F₅Li₂Mo (C2/m, #12)
functional: r2SCAN+U
E_form: -2.95 eV/atom

Ni₂Te₂Ti (C2/m, #12)
functional: r2SCAN+rVV10
E_form: -0.52 eV/atom

Li₂O₆SbTa (P1̄, #2)
functional: r2SCAN
E_form: -2.36 eV/atom

half-Heusler BiLuPd
functional: r2SCAN
E_form: -0.96 eV/atom

AlCaCu₃Ni (Amm2, #38)
functional: r2SCAN
E_form: -0.24 eV/atom

Ag₂CdS₄Ti (I4̄, #82)
functional: r2SCAN+rVV10
E_form: -0.77 eV/atom

CaY2Co (R3m)
functional: r2SCAN
E_form: 0.17 eV/atom

MoO₆RbV (Cc, #9)
functional: r2SCAN
E_form: -2.34 eV/atom

CuLi₂P (P6₃/mmc, #194)
functional: r2SCAN
E_form: -0.64 eV/atom

In2Bi (Imma)
functional: r2SCAN
E_form: 0.05 eV/atom

BiInSe₂Te (P6₃mc, #186)
functional: HSE06+D3
E_form: -0.47 eV/atom

BaMgSn₃ (I4mm, #107)
functional: r2SCAN
E_form: -0.43 eV/atom